| Crystal | Method | Remark | Result |
|---|---|---|---|
| Zr(0001) on NaCl(001) (rock salt structure) | r2SCAN+rVV10 | - | equilibrium interface separation deq 3.07 Å |
| Ag(111) on Sr-terminated SrMoO3(001) (cubic perovskite structure) | r2SCAN+rVV10 | - | equilibrium interface separation deq 3.08 Å |
| Co(10-10) contact to single-layer GeSe | r2SCAN+rVV10 | the sheet didn't stay whole | interfacial separation d_int 1.538 Å |
| Pt(111) on SiO2(0001) (quartz structure) | r2SCAN+rVV10 | - | equilibrium interface separation deq 3.08 Å |
| Sn(100) on LaOCl(001) (matlockite structure) | r2SCAN+rVV10 | - | equilibrium interface separation deq 3.18 Å |
| Rh(001) on SiO2(0001) (quartz structure) | r2SCAN+rVV10 | - | equilibrium interface separation deq 3.00 Å |
| Au(001) on YAlO3(010) (orthorhombic perovskite structure) | r2SCAN+rVV10 | - | equilibrium interface separation deq 2.38 Å |
| Ag(111) on NaF(001) (rock salt structure) | r2SCAN+rVV10 | - | equilibrium interface separation deq 2.94 Å |
| Pd(001) on LiAlO2(100) (γ-LiAlO2 structure) | r2SCAN+rVV10 | - | equilibrium interface separation deq 2.01 Å |
| Pb(111) on SrO-terminated SrTiO3(001) (cubic perovskite structure) | r2SCAN+rVV10 | - | equilibrium interface separation deq 3.01 Å |
| Sb(0001) on Sr-terminated SrMoO3(001) (cubic perovskite structure) | r2SCAN+rVV10 | - | equilibrium interface separation deq 3.12 Å |
| Sb(0001) on Mg-ended KMgF3(001) (cubic perovskite structure) | r2SCAN+rVV10 | - | equilibrium interface separation deq 3.09 Å |
| Ag(111) on NaCl(001) (rock salt structure) | r2SCAN+rVV10 | - | equilibrium interface separation deq 3.07 Å |
| Be(0001) on LaOBr(001) (matlockite structure) | r2SCAN+rVV10 | - | equilibrium interface separation deq 3.56 Å |
| Mo(100) contact to single-layer GeSe | r2SCAN+rVV10 | the sheet didn't stay whole | interfacial separation d_int 1.485 Å |
| CoAl(110) on LiAlO2(100) (γ-LiAlO2 structure) | r2SCAN+rVV10 | - | equilibrium interface separation deq 2.03 Å |
| monolayer ZrSe2 on Bi(01-12) | r2SCAN+rVV10 | - | interfacial separation d_int 3.187 Å; change in vacuum level upon adsorption of the 2D material 1.088 eV |
| Ru(0001) on BaO-terminated BaTiO3(001) (cubic perovskite structure) | r2SCAN+rVV10 | - | equilibrium interface separation deq 3.26 Å |
| CuZn(110) on Sr-terminated SrVO3(001) (cubic perovskite structure) | r2SCAN+rVV10 | - | equilibrium interface separation deq 3.17 Å |
| Bi(01-12) contact to single-layer MoTe2 | r2SCAN+rVV10 | - | interfacial separation d_int 3.542 Å |
| Sb(01-12) contact to single-layer MoSSe (Se side down) | r2SCAN+rVV10 | - | interfacial separation d_int 3.461 Å |
| Rh(111) on AlPO4(10−12) (berlinite structure) | r2SCAN+rVV10 | - | equilibrium interface separation deq 2.04 Å |
| Pb(111) on CaF2(111) (fluorite structure) | r2SCAN+rVV10 | - | equilibrium interface separation deq 3.03 Å |
| Sb(0001) on ThO2(110) (fluorite structure) | r2SCAN+rVV10 | - | equilibrium interface separation deq 3.14 Å |
| Sb(0001) on SrO-terminated SrTiO3(001) (cubic perovskite structure) | r2SCAN+rVV10 | - | equilibrium interface separation deq 3.25 Å |
| Mo(110) on Na2O(111) (antifluorite structure) | r2SCAN+rVV10 | - | equilibrium interface separation deq 3.01 Å |
| Ag(001) on BaO-terminated BaTiO3(001) (cubic perovskite structure) | r2SCAN+rVV10 | - | equilibrium interface separation deq 3.10 Å |
| Bi(01-12) contact to single-layer SnS2 | r2SCAN+rVV10 | - | interfacial separation d_int 3.209 Å; change in vacuum level upon adsorption of the 2D material 1.055 eV |
| Sb(0001) on Li3PO4(010) (lithiophosphate structure) | r2SCAN+rVV10 | - | equilibrium interface separation deq 2.99 Å |
| Bi(0001) on LiCl(110) (rock salt structure) | r2SCAN+rVV10 | - | equilibrium interface separation deq 3.06 Å |
| Rh(001) on YAlO3(010) (orthorhombic perovskite structure) | r2SCAN+rVV10 | - | equilibrium interface separation deq 2.02 Å |
| Al(111) on AlPO4(10−12) (berlinite structure) | r2SCAN+rVV10 | - | equilibrium interface separation deq 2.20 Å |